Simulation summary

At the RPBE//rev-vdW-DF2 level, the reaction PFO* → PF* + O* on Ru(0001) (remark: not checked against measurements) shows a reaction energy relative to isolated adsorbed species, without coadsorbate interactions of -0.51 eV.

According to optB88-vdW//r2SCAN+rVV10, the reaction Ru(tmm)(CO)3 → Ru(tmm)(CO)3* (between the inhibitors; Ru(tmm)(CO)3 = tricarbonyl(trimethylenemethane)ruthenium) at a full inhibitor layer of ethanol (bound by EtOH → C2H5O* + ½ H2; 5.9 per nm²) on bare Mo(110) slab (surface cell area 1.54 nm²) (remark: not checked against measurements; the inhibitors move aside, over an unknown barrier) has an energy change of reaction from isolated reactants to adsorbed products of -2.08 eV.

According to RPBE//rev-vdW-DF2, the surface reaction NH3(ads) + I(ads) → NH2(ads) + HI(ads) on Cu(111) (remark: not checked against measurements) has a reaction energy relative to isolated adsorbed species, without coadsorbate interactions of 2.15 eV.

According to ωB97M-V//r2SCAN+rVV10 with a CCSD(T) cluster correction, the reaction CF3C2H4SH → C3H4F3S* + H* (by S-H scission, opening one of the surface's Si-O bonds) on amorphous SiO2 with 4.1 OH per nm² (1.45 nm² cell) (remark: not checked against measurements; one patch of a glass that a learned potential made; the slab has a lower form) has an energy change of reaction from isolated reactants to adsorbed products of -0.43 eV.